First-principles data

Ir2O12Y5 [C2/m, no. 12] | r²SCAN | bulk modulus 164 GPa